Calculated properties

Crystal & Space group & Method & Result \\
\hline
MgSn2 & R-3m & r2SCAN & elastic constant C13 31.36 GPa; elastic constant C33 59.62 GPa; elastic constant C44 20.14 GPa; polycrystalline Poisson's ratio ν (Hill average) 0.298; longitudinal sound velocity vl (polycrystalline) 3.577 km s⁻¹; transverse acoustic velocity vT in polycrystalline form 1.920 km s⁻¹ \\
BaPtGa2 & #166 & PBEsol & elastic constant C13 33.70 GPa; elastic constant C33 87.88 GPa; elastic constant C44 24.17 GPa; Drude plasma energy ħω_p averaged over directions 4.859 eV; unscreened plasma energy in the basal plane 5.624 eV; c-axis Drude plasma frequency 2.752 eV \\
Mg2AgGaTe4 & #121 & r2SCAN & elastic constant C13 35.14 GPa; elastic constant C33 53.35 GPa; elastic constant C44 20.50 GPa; polycrystalline Poisson's ratio ν (Hill average) 0.337; longitudinal sound velocity vl (polycrystalline) 3.599 km s⁻¹; transverse acoustic velocity vT in polycrystalline form 1.785 km s⁻¹ \\
ordered Cs0.5Rb0.5HI2 & #97 & LDA & elastic constant C13 9.62 GPa; elastic constant C33 14.44 GPa; elastic constant C44 3.88 GPa; polycrystalline Poisson's ratio ν (Hill average) 0.329; longitudinal sound velocity vl (polycrystalline) 2.206 km s⁻¹; transverse acoustic velocity vT in polycrystalline form 1.115 km s⁻¹ \\
CsLiSe & #129 & LDA & elastic constant C13 17.67 GPa; elastic constant C33 37.77 GPa; elastic constant C44 11.21 GPa; polycrystalline Poisson's ratio ν (Hill average) 0.254; longitudinal sound velocity vl (polycrystalline) 3.134 km s⁻¹; transverse acoustic velocity vT in polycrystalline form 1.800 km s⁻¹ \\
ZrTaFe2 & #123 & PBEsol & elastic constant C13 146.2 GPa; elastic constant C33 297.7 GPa; elastic constant C44 55.39 GPa; max. atomic spin moment ms 0.730 μ_B; polycrystalline Poisson's ratio ν (Hill average) 0.351; longitudinal sound velocity vl (polycrystalline) 5.119 km s⁻¹ \\
Hf2MoPd & #123 & HSE06 & elastic constant C13 97.52 GPa; elastic constant C33 253.8 GPa; elastic constant C44 42.46 GPa; polycrystalline Poisson's ratio ν (Hill average) 0.343; longitudinal sound velocity vl (polycrystalline) 4.262 km s⁻¹; transverse acoustic velocity vT in polycrystalline form 2.084 km s⁻¹ \\
Sr4MgS5 & I4/mmm & PBEsol & elastic constant C13 21.44 GPa; elastic constant C33 125.0 GPa; elastic constant C44 27.26 GPa; polycrystalline Poisson's ratio ν (Hill average) 0.236; longitudinal sound velocity vl (polycrystalline) 5.360 km s⁻¹; transverse acoustic velocity vT in polycrystalline form 3.150 km s⁻¹ \\